tetragonal AuAg9InSn [#99], uniaxial strain ε = -2% along [001] by GGA-PBEsol => atomic volume 17.5 A^3/atom
tetragonal LiAlSi2N4 [#82] by r²SCAN (remark: doubtful: it includes the strain energy of another functional's geometry) => heat of formation -1.31 eV/atom